Compound; System; Functional; Remark; Wave number (harmonic) [cm^-1]
(101) surface of α-cristobalite SiO2 with 4.9 Q³ silanols/nm²; "band of the bend of OH bonded to Si (mixed with the Si-O stretch of OH bonded to Si; the higher in wavenumber of 2 such; one mode per cell) at the reacting site after the step O-SiMe3* + ZrCl4 → O-ZrCl3* + SiMe3Cl (earlier: SiMe3(NMe2) binds at O-H and loses NMe2 as HNMe2), 1.6 nm² cell"; rev-vdW-DF2; "such values missed their lab check in r2SCAN+rVV10; the product may have lower forms"; 896